reaction Al(N(CH3)2)(Cp)* → Al(N(CH3)2)* + (Cp)* on Al-terminated Al3Ta(110) / optB88-vdW//rev-vdW-DF2 (remark: the same calculation in rev-vdW-DF2 missed its lab check) / E_a from the adsorbed reactant: 1.26 eV
the reaction cyclo[CCCCH(O)CHCH]* → CCHCHCH(O)CC* on Mo(321) / optB88-vdW//rev-vdW-DF2 (remark: the same calculation in rev-vdW-DF2 missed its lab check; the barrier may be too low, as DFT didn't follow the whole path) / E_a from the adsorbed reactant: 0.70 eV
N₂H₄* dissociation to 2 NH₂* on Ru(101̄1) / optB88-vdW//rev-vdW-DF2 (remark: the same calculation in rev-vdW-DF2 missed its lab check) / E_a from the adsorbed reactant: 0.34 eV / transition-state energy relative to the gas-phase reactant: -1.46 eV
reaction Rh(acac)(CO)* → Rh(acac)* + CO* on Rh(211), acac: acetylacetonate / rev-vdW-DF2 (remark: this method missed its lab check) / E_a from the adsorbed reactant: 0.32 eV
elementary step Ir(cyclo[C(CHCH₃)CHCHCHCH])(COD)* → Ir(COD)* + cyclo[C(CHCH₃)CHCHCHCH]* over Ir(111), cod: 1,5-cyclooctadiene / optB88-vdW//rev-vdW-DF2 (remark: the same calculation in rev-vdW-DF2 missed its lab check) / E_a from the adsorbed reactant: 0.34 eV
the reaction Ni(CH2CHCH2)(Cp)* → Ni(CH2CHCH2)* + (Cp)* on Ni/Si-terminated NiSi(111) precovered with 2.6 Si per nm², 1.16 nm² cell / RPBE//rev-vdW-DF2 (remark: DFT didn't follow the whole path) / E_a from the adsorbed reactant: 0.98 eV / transition-state energy relative to the gas-phase reactant: 0.53 eV
decomposition of surface-bound CH₂COH to surface-bound CHCOH and hydrogen adatom on Ni(111) / r2SCAN+rVV10//rev-vdW-DF2 (remark: the same calculation in rev-vdW-DF2 missed its lab check; the saddle is mainly another motion than the bond's breaking) / E_a from the adsorbed reactant: 0.24 eV
reaction C2H2* → 2 CH* on Si-terminated hexagonal MoSi2(10-11) / optB88-vdW//rev-vdW-DF2 (remark: the same calculation in rev-vdW-DF2 missed its lab check; a much lower path may exist) / E_a from the adsorbed reactant: 1.67 eV / transition-state energy relative to the gas-phase reactant: -1.00 eV